Simulation summary

At the r2SCAN+rVV10//rev-vdW-DF2 level, the reaction CH3Cl* → CH3* + Cl* on Si-terminated NiSi2(111) (remark: not checked against measurements) shows a reaction energy at infinite separation of the adsorbed species of -2.44 eV. According to r2SCAN+rVV10//rev-vdW-DF2, the reaction AlCl* → Al* + Cl* on W(110) (remark: this method puts whole depositions too far uphill) has a reaction energy at infinite separation of the adsorbed species of -0.20 eV. At the optB88-vdW//rev-vdW-DF2 level, *TiNF2 → *TiNF + *F on the N/Ti-terminated TiN(100) facet (remark: this method puts whole depositions too far uphill) shows a reaction energy at infinite separation of the adsorbed species of 1.15 eV. According to rev-vdW-DF2, AlH(CH3)Br(ads) → AlH(CH3)(ads) + Br(ads) on Al-terminated γ-TiAl(110) (remark: this method puts whole depositions too far uphill) has a reaction energy at infinite separation of the adsorbed species of 0.11 eV. At the RPBE//rev-vdW-DF2 level, the surface reaction HCOOH* + O* ⟶ HCOO* + OH* on the Mo(110) slab (remark: not checked against measurements) shows a reaction energy at infinite separation of the adsorbed species of 0.04 eV. According to rev-vdW-DF2, the decomposition of adsorbed BC to B and C adatoms on the Ru(10-15) facet (remark: not checked against measurements) has a reaction energy at infinite separation of the adsorbed species of -0.14 eV. According to optB88-vdW//rev-vdW-DF2, *AlHCl2 → *AlCl2 + *H on the Al/Co-terminated CoAl(110) facet (remark: this method puts whole depositions too far uphill) has a reaction energy at infinite separation of the adsorbed species of -0.09 eV. At the HSE06-D3(BJ)//r2SCAN+rVV10 level, the reaction SnCl4 → SnCl3* + Cl* on OH-terminated amorphous Al2O3 (7.2 OH nm⁻²) (1.11 nm² cell) (remark: not checked against measurements; one patch of a glass that a learned potential made; other bonds change too; the slab has a lower form) shows a ΔEr for forming the adsorbed products from the non-interacting reactants of -1.17 eV. At the rev-vdW-DF2 level, the reaction HF* → F* + H* on Mo/Si-terminated tetragonal MoSi2(110) (remark: not checked against measurements) shows a reaction energy at infinite separation of the adsorbed species of -0.93 eV. At the RPBE//r2SCAN+rVV10 level, the etch step (*Si)SiCl3 + *Si-Cl → *Si-*Si + SiCl4(g), where the two that stay were already bonded before the step (SiCl4 leaving, with a neighbour's Cl; once the site has reacted with 2 HCl) on Si(111):Cl with one Cl per top Si (1.15 nm² cell) (remark: not checked against measurements; includes the strain of a crowded layer) shows a reaction energy to separated products at the most favourable site found of -2.40 eV and an energy of reaction to the adsorbed products, desorption energy not included of -1.76 eV. According to optB88-vdW//rev-vdW-DF2, the reaction CH2CHC* → CH2CC* + H* on Ir(211) (remark: not checked against measurements) has a reaction energy at infinite separation of the adsorbed species of -0.31 eV. According to rev-vdW-DF2//r2SCAN+rVV10, the reaction [C6H6N]* + HfCl4 → Cl* + [C6H6N]HfCl3 at a full inhibitor layer of aniline (bound by aniline + OH* → C6H6N* + H2O; 4.2 per nm²), less one molecule per cell, on Cu2O(100) with a bridging OH density of 5.6 nm⁻², as a model of the native oxide on Cu (1.43 nm² cell) (remark: not checked against measurements; a surface atom is drawn up, over an unknown barrier) has an E(separated products) − E(separated reactants) of 0.38 eV.